Formula; Space group; Method; Remark; Highest phonon wavenumber at q = 0 (without LO–TO splitting) [cm-1]
Na2Ni(SeO4)2·2H2O; P-1; r2SCAN+U; without LO-TO splitting; 3408